When the initial uptake of tricarbonyl(cycloheptatriene)molybdenum after the inhibitor acetic acid (100 Pa; a layer with a one-molecule gap in each cell wherever it stays) on bare TiN(100) versus amorphous SiO2 with 4.1 OH per nm² (precursor at 10 Pa) is calculated with transition-state theory on optB88-vdW//r2SCAN+rVV10 (no better than guessing on published processes) (remark: r2SCAN+rVV10 missed its lab check on sticking probabilities; first steps on ideal surfaces, not a film's selectivity; one patch of a glass that a learned potential made; the limits are for a further step that takes 1 s or no time; the slab has a lower form; this approach missed its lab check on selectivity; uptake on SiO2 may be too high; uptake on TiN(100) is rough), the lower bound on log₁₀(r_TiN(100)/r_SiO2) at 150 °C is -7.7 and the upper bound on log10(r_TiN(100)/r_SiO2) at 150 °C is 6.9.